Calculated properties

Sc3NiCu2 [P4/mmm], on the lattice of Sc3NiZn2; MGGAC; density of states within about 0.2 eV of the Fermi energy 0.696 states/eV per atom
Ca$_3$Sn$_2$PbTe$_6$ [C2/m, #12], (001)-plane biaxial strain: -0.5%; HSE06 (remark: without LO-TO splitting); ω$_{max}$(Γ) 167 cm⁻¹
In$_3$Ga$_2$P$_4$As [Imm2, #44], -1.5% biaxial strain parallel to (001), zero out-of-plane strain; DD-r²SCANH; computed VBM–CBM gap 1.6 eV
Cs$_3$KSe$_2$ [P$\bar{4}$m2, #115]; PBEsol; softest optical mode frequency at q = 0 (negative if unstable) 41.10 cm⁻¹; ε$_∞$ (isotropic average) 3.621; average κ$_L$ at room temperature 0.572 W/m·K; lattice thermal conductivity perpendicular to the c axis at room temperature 0.589 W/m·K; c-axis κ$_{lat}$ at room temperature 0.537 W/m·K; mean κ$_{lat}$ of the monoisotopic crystal at room temperature 0.572 W/m·K
GaSc$_3$InN$_5$ [Imm2, #44]; PBEsol (remark: doubtful); electron band mass 0.44 m₀
Pd$_3$TeS$_5$ [Cm, #8]; r²SCAN+D3(BJ); density of states within about 0.4 eV of the Fermi energy 0.307 states/eV per atom; highest zone-center phonon frequency of the computed cell 327.5 cm⁻¹
SiSn [Pnnm]; r2SCAN; ρ$_{calc}$ 4.516 g cm⁻³; average nearest-neighbor distance 2.469 Å; a 6.984 Å; unit cell dimension b 7.293 Å; unit-cell edge length c 4.239 Å; average distance from the Sn site to the atoms in its nearest-neighbour shell 2.601 Å
rock-salt TiN [Fm-3m], +1.5% biaxial strain in the (001) plane; r2SCAN; ρ$_{calc}$ 5.293 g cm⁻³; average nearest-neighbor distance 2.104 Å; minimum distance from Ti to its nearest neighbors 2.104 Å; distance from titanium to the furthest atom in its first coordination sphere 2.148 Å; out-of-plane strain ε$_⊥$ for the (001) orientation -0.599 % [experiment: unstrained TiN (cubic, Fm-3m): density = 5.4 g/cm³ (293 K)]
Ga$_5$P$_4$As [R3m, #160]; PET-OMat-S (machine-learned potential); softest optical mode frequency at q = 0 (negative if unstable) 50.93 cm⁻¹; average κ$_L$ at room temperature 35.59 W/m·K; lattice thermal conductivity perpendicular to the c axis at room temperature 40.55 W/m·K; c-axis κ$_{lat}$ at room temperature 25.68 W/m·K; mean κ$_{lat}$ of the monoisotopic crystal at room temperature 36.92 W/m·K
Mg$_2$SeTe [I$\bar{4}$2d, #122], (001)-plane biaxial strain: +1.2%; r2SCAN (remark: without LO-TO splitting); ω$_{max}$(Γ) 298 cm⁻¹
Tl$_2$MgSiS$_4$ [I$\bar{4}$2m, #121]; PBEsol (remark: doubtful); ε$_∞$ (isotropic average) 7.667; static refractive index n(0) averaged over directions 2.769
MgZrRh [P4/nmm, #129]; r2SCAN; density of states within about 0.4 eV of the Fermi energy 0.574 states/eV per atom
Sc$_2$Se$_3$ [C2/m, #12]; HSE06; average volume per atom 24 Å3/atom
MgZn2O3 [I4/mmm], at 1.5 GPa; PET-MAD-S 1.6 (machine-learned potential); average κ$_L$ at room temperature 14.55 W/m·K; lattice thermal conductivity perpendicular to the c axis at room temperature 15.80 W/m·K; mean κ$_{lat}$ of the monoisotopic crystal at room temperature 14.81 W/m·K
GaIn$_4$P$_2$As$_3$ [Imm2, #44]; PBEsol; average volume per atom 26 Å3/atom
Mg$_2$CdZnO$_4$ [R$\bar{3}$m, #166]; r2SCAN; a 3.068 Å; unit-cell edge length c 30.44 Å; ρ$_{calc}$ 5.830 g cm⁻³; average nearest-neighbor distance 2.148 Å; minimum distance from Zn to its nearest neighbors 2.161 Å; distance from zinc to the furthest atom in its first coordination sphere 2.161 Å